## α-cristobalite SiO2(101) with 4.9 single silanols per nm², C atom (in C10H23MoN3; bonded to 3 H and N) of the adsorbed product of the step O-Mo(NtBu)2(NMe2)* + O → O-Mo(NtBu)2(NMeCH2)* + OH (earlier: Mo(NtBu)2(NMe2)2 binds at O-H and loses NMe2 as HNMe2), coverage 0.61 per nm²
r2SCAN on r2SCAN+rVV10 geometries results
remark: the product may have lower forms
Bader charge of C (ground state): 0.33 e
Bader charge of C (with the core hole, counting its charge): -0.79 e
adsorbate's gain of Bader electrons with the core hole (which overstates the charge transfer): 0.11

## Ru(0001)-(2×2) with 0.25 ML of O in hcp sites, C atom (bonded to 3 H and C; one of 2 alike) of intact adsorbed 3-hexyne, areal coverage of 0.99 per square nanometer
r2SCAN ΔSCF on r2SCAN+rVV10 geometries results
remark: not checked against measurements
core-level C 1s binding-energy shift (relative to C bonded to 3 H and C in gaseous hexyne, after adding the adsorbate-free surface's work function): -1.02 eV
initial-state part of the C 1s shift (relative to C bonded to 3 H and C in gaseous hexyne, after adding the adsorbate-free surface's work function): 1.59 eV
final-state (screening) part of the C 1s shift (relative to C bonded to 3 H and C in gaseous hexyne, after adding the adsorbate-free surface's work function): -2.61 eV

## (110) surface of molybdenum with a 2×1 superstructure of oxygen in threefold hollows at half-monolayer coverage, N atom (in C2H8NSi; bonded to 2 C and Si, and to Mo of the surface) of reacted SiH3(NMe2) (split into C2H8NSi (on Mo and O) and H (on Mo)), areal coverage of 0.89 per square nanometer
r2SCAN ΔSCF on r2SCAN+rVV10 geometries results
remark: not checked against measurements; other products may be lower
core-level N 1s binding-energy shift (relative to N bonded to 2 C and Si in gaseous SiH3(NMe2), after adding the adsorbate-free surface's work function): -0.01 eV
initial-state part of the N 1s shift (relative to N bonded to 2 C and Si in gaseous SiH3(NMe2), after adding the adsorbate-free surface's work function): 2.43 eV
final-state (screening) part of the N 1s shift (relative to N bonded to 2 C and Si in gaseous SiH3(NMe2), after adding the adsorbate-free surface's work function): -2.44 eV

## a free-standing (-111) film of 8 cation layers cut from monoclinic (P21/c) ZrO2, with 4 H2O taken up on each face per 44 Å² cell
r2SCAN+rVV10 results
remark: not checked against measurements; some molecules are loosely bound and turn easily; sensitive to the arrangement of H
effective coordination number in cation layer 7 (counted from the face with the higher vacuum level): 6.7
effective coordination number in cation layer 8 (counted from the face with the higher vacuum level): 6.7

## amorphous HfO2 surface bearing 6.7 OH groups per nm², HfCl4 adsorbed on a full inhibitor layer of iodoethane (bound by EtI → C2H5* + I*; 1.7 per nm²), less one molecule per cell,, lateral cell area 1.19 nm², under 10 Pa of gas
transition-state theory on ωB97M-V//r2SCAN+rVV10 results
remark: not checked against measurements; one patch of a glass that a learned potential made; with estimated vibrations
log10 of the equilibrium fractional coverage by the intact molecule, ignoring reactions (250 °C): 0.0

## interstitial B segregated to the RuAl(110)/3C-SiC(111) interface with Si termination of the SiC, solute coverage 1 atom per 1.64 nm², 13:20 coincidence cell, 16.1° rotation, SiC strained 0.8% and -1.3%
DFT (r2SCAN) results
remark: not checked against measurements; an idealized interface, with no sites tried inside the SiC; the host has moments that may be an artifact; a lower, rearranged form isn't counted
free-surface segregation energy from an interstitial site in bulk RuAl (negative if bound) (solute on the RuAl fracture surface): -1.12 eV

## an N vacancy near the interface of Si4O5N2 on Si(001), 0.6 Å into the Si from interface 1, at a site bonded to 3 Si
DFT (r2SCAN) results
remark: one site in one model; the carrier is trapped on other atoms nearby; the same calculation in HSE06 missed its lab check
transition level above valence band of Si (0/-1): 0.22 eV

## H atom transfer from adsorbed CH4 to the Si-terminated Mo3Si(110) surface, leaving CH3*
harmonic transition-state theory on optB88-vdW//rev-vdW-DF2 results
remark: the same calculation in rev-vdW-DF2 missed its lab check on barriers; the barrier may be too low, as DFT didn't follow the whole path
log10 of the forward rate constant in s⁻¹ (200 °C): -0.9
log10 of the forward rate constant in s⁻¹ (300 °C): 0.9
log10 of the forward rate constant in s⁻¹ (400 °C): 2.2
log10 of the backward rate constant in s⁻¹ (300 °C, per site at unit coverages): 5.3
log10 of the reaction probability per collision from the gas (300 °C): -10.0

## Cu2O(100) surface bearing 5.6 bridging OH groups per nm², representing the native oxide of copper, reaction [C2H5O]* + MoCl5 → Cl* + [C2H5O]MoCl4 at a full inhibitor layer of ethanol (bound by EtOH + OH* → C2H5O* + H2O; 5.6 per nm²), lateral cell area 1.43 nm², under 10 Pa of gas
transition-state theory on rev-vdW-DF2//r2SCAN+rVV10 results
remark: not checked against measurements; from a constrained structure, not a true saddle; the adsorbed precursor is ionized, so this holds only at about one per cell; with estimated vibrations
Arrhenius activation energy of the reaction from the adsorbed state (400 °C): 1.06 eV
log10 of the rate constant of the reaction from the adsorbed state in s⁻¹ (400 °C): 5.2

## gaseous Ga(EtCp)Me, name: (ethylcyclopentadienyl)(methyl)gallium
ωB97M-V//ωB97X-D3(BJ) results
change in the cation's energy on relaxing from the neutral's geometry: -1.63 eV
change in the anion's energy on relaxing from the neutral's geometry (the anion is rearranged): -0.81 eV

## single Pt atom on free-standing graphene with a six-atom vacancy (one ring removed) whose 6 edge atoms are each terminated by one F
RPBE on r2SCAN+rVV10 geometries results
remark: not checked against measurements; a trap on the path costs more to leave
barrier to pass through the sheet from where it lands: 1.88 eV

## aqueous Si–N bond cleavage in Si(OH)3-NHSi(OH)3 (Si3N4 cluster model) by H2O with the assistance of H3PO4, associative pathway, 3 additional explicit waters, etchant concentration 1 mol/L
ωB97M-V/SMD//B3LYP-D4 results
remark: this method missed its lab check; ωB97M-V's Si-N barriers are far below those from measured etch rates
gas-phase electronic part of the Gibbs energy barrier at 25 °C: -26.0 kJ/mol
continuum solvation part of the Gibbs energy barrier at 25 °C: -14.3 kJ/mol
zero-point part of the Gibbs energy barrier at 25 °C: 20.6 kJ/mol
thermal enthalpy part of the Gibbs energy barrier at 25 °C: -6.6 kJ/mol
entropic (-TΔS) part of the Gibbs energy barrier at 25 °C: 71.4 kJ/mol